Simulation summary

Crystal & Space group & System & Method & Result & expt. \\
\hline
tetragonal AuAgF$_6$ & #132 & - & r²SCAN+rVV10 & enthalpy of formation -1.2 eV atom⁻¹ & - \\
monoclinic HfSbNS & #11 & - & GGA-PBE & enthalpy of formation -1.0 eV atom⁻¹ & - \\
orthorhombic InKBr$_2$ & #62 & gap: G0W0, wavelength: 589, thickness: 500 & r²SCAN+rVV10 with independent particles and G0W0's gap, at 589 nm & sub-direct-gap refractive index n(589 nm) 2.05; Δn at 589 nm (for hν < direct E$_g$) 0.145 & - \\
Li6MgSn & Fm-3m & - & r²SCAN & density 1.98 g/cm³; decomposition energy (negative if stable) 116 meV atom⁻¹; atomisation energy per atom 1.96 eV atom⁻¹; total DOS at the Fermi energy 0.48 per eV per atom & - \\
cubic CrLiS$_2$ & #227 & - & r²SCAN & density 3.24 g/cm³; decomposition energy (negative if stable) 16 meV atom⁻¹; atomisation energy per atom 4.03 eV atom⁻¹ & CrLiS2 (ordered NiAs type, P-3m1): density = 3.26 g/cm³ (X-ray density, X-ray diffraction) \\
monoclinic FeBaAs$_2$ & #11 & - & r²SCAN & density 5.79 g/cm³; decomposition energy (negative if stable) 33 meV atom⁻¹; atomisation energy per atom 3.87 eV atom⁻¹; total DOS at the Fermi energy 0.01 per eV per atom & - \\
VCl2·2H2O & P21 & element: V & PBEsol+U+V (U and V by linear response) & largest magnetic moment on any atom calculated with PBEsol+U+V 2.26 μB & - \\
hexagonal Rh$_6$LaAs$_4$ & #187 & - & r²SCAN & enthalpy of formation -0.8 eV atom⁻¹ & - \\
monoclinic tantalum tetrabromide & #12 & - & HSE & theoretical E$_g$^dir 1.89 eV & - \\
monoclinic Zr$_4$NiS$_8$ & #12 & - & r²SCAN & average volume per atom 20 Å³/atom & - \\
TlHgCl3 & Pm-3m & - & r²SCAN+rVV10 & K$_0$ 39 GPa & - \\
tetragonal Ru$_2$KP$_2$ & #139 & - & r²SCAN+rVV10 & theoretical VBM–CBM gap 0.0 eV & - \\
YAl2Si2 & P-3m1 & - & GGA-PBE & enthalpy of formation -0.4 eV atom⁻¹ & - \\
monoclinic CuTl$_7$F$_9$ & #12 & - & r²SCAN & density 8.01 g/cm³; decomposition energy (negative if stable) 68 meV atom⁻¹; atomisation energy per atom 3.37 eV atom⁻¹ & - \\
tetragonal Na$_4$OBr$_2$ & #139 & - & GGA-PBE & net magnetic moment μ 0.0 μB/atom & - \\
orthorhombic FeMnSr$_2$O$_5$ & #46 & - & r²SCAN+U & maximum local magnetic moment 3.68 μB; J$_s$ 0.00 T; lowest energy among non-FM spin configurations, referenced to FM -121 meV per magnetic atom & - \\
tetragonal Cu$_2$RbF$_7$ & #125 & - & r²SCAN & enthalpy of formation -2.0 eV atom⁻¹ & - \\
Sc3B5C & Amm2 & - & r²SCAN & net magnetic moment μ 0.0 μB/atom & - \\
tetragonal Rb$_2$SiBrF$_5$ & #107 & - & r²SCAN & clamped-ion permittivity ε$_∞$ computed with the r2SCAN functional 2.19 & - \\
Sr2FeAlO5 & P1 & - & r²SCAN+U & average volume per atom 13 Å³/atom & - \\
monoclinic PdFeOCl$_3$ & #11 & - & r²SCAN+U+rVV10 & net magnetic moment μ 0.0 μB/atom & - \\
cubic AlPt & #225 & - & r²SCAN & average volume per atom 17 Å³/atom & - \\
skutterudite nickel triphosphide & - & - & r²SCAN & rigidity modulus 84.3 GPa; elastic modulus 207 GPa & - \\
orthorhombic perovskite sodium antimonate & - & - & derived from G₀W₀@HSE06 & G₀W₀ quasiparticle gap opening relative to HSE06 1.11 eV & - \\